Simulation summary

| compound | system | theory | remark | largest change in C-N bond length on adsorption [Å] |
|---|---|---|---|---|
| Ta(NtBu)(NEt2)3 adsorbed on bare TiN(111), ending in Ti | non-dissociative adsorption, θ = 0.68 nm⁻² | r²SCAN+rVV10 | the slab's magnetism is unchecked; the slab's magnetism is probably much exaggerated; at best metastable, as a reacted form is lower in r2SCAN+rVV10 | 0.049 |